hexagonal lanthanum oxide (space group P3̄m1, no. 164), Si–vacancy defect pair (Si_La–V_O), charge 0, spin 1/2, on the O site with 4 La at a mean 2.39 Å, about Cs symmetry, nucleus: O with 4 La at 2.36 to 2.41 Å, 4.66 Å from the atom with the most spin / r2SCAN on HSE06 geometries (remark: this charge is never the stable one; the sign means little, as η is near 1) / ¹⁷O quadrupole coupling constant: -0.54 MHz
ferroelectric orthorhombic hafnium oxide, Sc–Ti defect pair (Sc_Hf–Ti_Hf), charge 0, spin 1/2, about C1 symmetry, nucleus: O with 1 Ti at 2.03 Å, 1 Hf at 2.30 Å and 1 Sc at 2.38 Å, with the most spin / r2SCAN on HSE06 geometries (remark: a lower, rearranged state exists; the electron may be partly the host's own) / ¹⁷O quadrupole coupling constant: -11.8 MHz / net spin within the atom's Voronoi cell: 0.748 electrons
α-Al2O3 (space group R-3c), F on O's site next to Ge on Al's site, charge +1, spin 1/2, about C1 symmetry, nucleus: O with 3 Al at 1.86 to 1.96 Å and 1 Ge at 1.91 Å, 1.91 Å from the atom with the most spin / DD-PBE0 on HSE06 geometries (remark: this charge is never the stable one; the sign means little, as η is near 1) / ¹⁷O quadrupole coupling constant: -3.07 MHz
monoclinic zirconia, Pt-for-Zr substitution, charge +2, spin 1, about C1 symmetry, nucleus: O with 3 Zr at 2.05 to 2.20 Å, 2.76 Å from the atom with the most spin / r2SCAN on HSE06 geometries (remark: a lower, rearranged state exists; the sign means little, as η is near 1) / ¹⁷O quadrupole coupling constant: 1.03 MHz
periclase (magnesium oxide), Ni-for-Mg substitution, charge +1, spin 1/2, about D4h symmetry, nucleus: O with 5 Mg at 2.09 to 2.11 Å and 1 Ni at 2.13 Å, 2.13 Å from the atom with the most spin, mean of 2 alike / r2SCAN on HSE06 geometries / ¹⁷O quadrupole coupling constant: -2.25 MHz / net spin within the atom's Voronoi cell: 0.098 electrons
β-gallium oxide (space group C2/m, no. 12), C–Fe defect pair (C_O–Fe_Ga), charge +1, spin 2, on the Ga site with 6 O at a mean 2.00 Å and the O site with 3 Ga at a mean 1.87 Å, about Cs symmetry, nucleus: O with 3 Ga at 1.83 to 2.08 Å and 1 Fe at 2.10 Å, 2.1 Å from the atom with the most spin, mean of 2 alike / r2SCAN on HSE06 geometries (remark: may be spin-contaminated) / ¹⁷O quadrupole coupling constant: -2.55 MHz / net spin within the atom's Voronoi cell: 0.049 electrons
quartz (silica) (space group P3₂21, no. 154), Hf–Cu defect pair (Hf_Si–Cuᵢ), charge 0, spin 1/2, about C1 symmetry, nucleus: O with 2 Si at 1.63 to 1.64 Å and 1 Cu at 2.17 Å, 2.17 Å from the atom with the most spin / r2SCAN on HSE06 geometries (remark: this charge is never the stable one) / ¹⁷O quadrupole coupling constant: -4.90 MHz / net spin within the atom's Voronoi cell: 0.020 electrons
cubic Y2O3 (space group Ia-3), Al on Y's site next to Si on Y's site, charge 0, spin 1/2, on the Y site with 6 O at a mean 2.28 Å and the Y site with 6 O at a mean 2.28 Å, about C1 symmetry, nucleus: O with 4 Y at 2.23 to 2.29 Å, 4.26 Å from the atom with the most spin / r2SCAN on HSE06 geometries (remark: this charge is never the stable one) / ¹⁷O quadrupole coupling constant: -1.07 MHz / net spin within the atom's Voronoi cell: 0.064 electrons
hafnium silicate (HfSiO₄) (space group I4₁/amd, no. 141), Cu-for-Hf substitution, charge +1, spin 2, about C1 symmetry, nucleus: O with 1 Si at 1.62 Å, 1 Cu at 2.06 Å and 1 Hf at 2.17 Å, 2.06 Å from the atom with the most spin / r2SCAN on HSE06 geometries (remark: a lower, rearranged state exists) / ¹⁷O quadrupole coupling constant: 4.77 MHz / net spin within the atom's Voronoi cell: 0.174 electrons
rutile tin dioxide, Hg-for-Sn substitution, charge +1, spin 1/2, about C2h symmetry, nucleus: O with 1 Hg at 2.04 Å and 2 Sn at 2.11 Å, 3.01 Å from the atom with the most spin, mean of 2 alike / r2SCAN on HSE06 geometries / ¹⁷O quadrupole coupling constant: -10.5 MHz / net spin within the atom's Voronoi cell: 0.030 electrons
rutile (titanium dioxide), Os-for-Ti substitution, charge +3, spin 1/2, about D2h symmetry, nucleus: O with 1 Os at 1.84 Å and 2 Ti at 2.14 to 2.15 Å, 1.84 Å from the atom with the most spin, mean of 2 alike / r2SCAN on HSE06 geometries / ¹⁷O quadrupole coupling constant: -1.68 MHz / net spin within the atom's Voronoi cell: -0.017 electrons
ZrSiO4 (space group I41/amd), Al on Si's site, charge 0, spin 1/2, about Cs symmetry, nucleus: O with 1 Al at 1.82 Å and 2 Zr at 2.22 to 2.36 Å, with the most spin / r2SCAN on HSE06 geometries (remark: a lower, rearranged state exists) / ¹⁷O quadrupole coupling constant: -11.5 MHz / net spin within the atom's Voronoi cell: 0.692 electrons
tetragonal germanium dioxide, Mn-for-Ge substitution, charge -1, spin 2, about D2h symmetry, nucleus: O with 3 Ge at 1.86 to 1.93 Å, 3.45 Å from the atom with the most spin, mean of 4 alike / r2SCAN on HSE06 geometries / ¹⁷O quadrupole coupling constant: 7.77 MHz / net spin within the atom's Voronoi cell: 0.003 electrons
ordered Hf₀.₅Zr₀.₅O₂ (space group Pc, no. 7), F–Ti defect pair (F_O–Ti_Hf), polar orthorhombic phase, Hf and Zr in alternate (001) planes, charge +2, spin 1/2, on the O site with 1 Hf and 2 Zr at a mean 2.11 Å, about C1 symmetry, nucleus: O with 2 Hf at 2.06 to 2.11 Å and 1 Zr at 2.19 Å, 2.78 Å from the atom with the most spin / r2SCAN on HSE06 geometries / ¹⁷O quadrupole coupling constant: 0.85 MHz / net spin within the atom's Voronoi cell: 0.035 electrons
wurtzite ZnO (space group P63mc), Cu on Zn's site next to S on O's site, charge 0, spin 1/2, about Cs symmetry, nucleus: O with 4 Zn at 1.98 to 1.99 Å, 2.85 Å from the atom with the most spin / r2SCAN on HSE06 geometries / ¹⁷O quadrupole coupling constant: 0.43 MHz / net spin within the atom's Voronoi cell: 0.008 electrons
antiferrodistortive strontium titanate, Al–H defect pair (Al_Ti–Hᵢ), charge +1, spin 1/2, about C1 symmetry, nucleus: O with 1 H at 1.82 Å, 1 Al at 1.89 Å, 1 Ti at 2.22 Å and 3 Sr at 2.71 to 2.86 Å, 2.37 Å from the atom with the most spin / r2SCAN on HSE06 geometries (remark: some of the distortion may be the host's own) / ¹⁷O quadrupole coupling constant: -5.87 MHz / net spin within the atom's Voronoi cell: 0.390 electrons